Computed values

According to r²SCAN, Cr2RhC (space group No. 166) has a computed band gap of 0.00 eV.
According to r²SCAN, SrRuF6 (space group No. 166) has a density of 4.75 g/cm³.
At the r²SCAN level, La2PdPt3Zn4 (space group No. 115) shows a plasma frequency of 4.17 eV, a rms Fermi velocity of 5.51 ×10⁵ m/s, a resistivity times mean free path of 16.3 ×10⁻¹⁶ Ω m², a lowest plasma frequency of 3.60 eV, a highest plasma frequency of 4.43 eV and a resistivity times mean free path along best axis of 14.2 ×10⁻¹⁶ Ω m².
At the r²SCAN level, Zr2PdGa (space group No. 123) shows a field gradient Vzz (Zr) of -0.54 ×10²¹ V/m², a field gradient's asymmetry (Zr) of 0.64, a quadrupole coupling size (Zr) of 2.28 MHz, a highest NQR line (Zr) of 0.641 MHz, a field gradient Vzz (Pd) of 4.10 ×10²¹ V/m² and a field gradient's asymmetry (Pd) of 0.00.